crystal  space group  system  method  result
YSc4Hf  Amm2  Ta substituting for Y, 1 in 6  PBEsol  N(E) within ~0.4 eV of EF 1.451 states/eV per atom
Fe3 Ga1 Ni4  I4/mmm  neutral Ga-on-Fe antisite (GaFe) (next to 4 Ga and 8 Ni), simulation box of 32 atoms  PBEsol  N(E) within ~0.4 eV of EF 0.812 states/eV per atom; near-EF spin polarization -36.63 %; cell spin magnetic moment 33.8 μB; highest spin magnetic moment among all atomic sites 2.543 μB
Cu5 Mg1 Sc6  Cmmm  -  HSE12  N(E) within ~0.4 eV of EF 0.509 states/eV per atom
C5 Ti2 V1 Zr2  R-3m  P-for-C substitution (P_C) (next to 3 Ti and 3 Zr), sublattice concentration 1/20  SOGGA  N(E) within ~0.4 eV of EF 0.272 states/eV per atom
L12 Cu3Al  -  -  LDA  N(E) within ~0.4 eV of EF 0.292 states/eV per atom
delta1-molybdenum mononitride  -  -  r2SCAN  N(E) within ~0.4 eV of EF 0.555 states/eV per atom
Co1 Fe3 Ni3 Pt1  P4mm  Li-for-Ni substitution (LiNi) (next to 4 Fe, 4 Ni and 4 Pt), sublattice concentration 1/12  r2SCAN  N(E) within ~0.4 eV of EF 0.678 states/eV per atom; near-EF spin polarization -57.46 %; cell spin magnetic moment 50.35 μB; highest spin magnetic moment among all atomic sites 3.064 μB
CsCl-type CaPd  Pm-3m  neutral B interstitial, 32-atom cell  vdW-DF3-opt2  N(E) within ~0.4 eV of EF 0.407 states/eV per atom
Mg2 Pd1 Y1  Cmcm  Cu-for-Pd substitution (CuPd), sublattice concentration 1/6  AM05  N(E) within ~0.4 eV of EF 0.582 states/eV per atom
Cr3 V13  Amm2  neutral vanadium vacancy (Vac_V) (site 5 of 7), simulation box of 32 atoms  LDA  N(E) within ~0.4 eV of EF 1.350 states/eV per atom
Ag4 Al3  R3  neutral Ag-on-Al antisite (AgAl), simulation box of 28 atoms  PBEsol  N(E) within ~0.4 eV of EF 0.278 states/eV per atom
S1 Se7 Ta2 W2  P3m1  -  HSE06+D3(BJ)  N(E) within ~0.4 eV of EF 0.296 states/eV per atom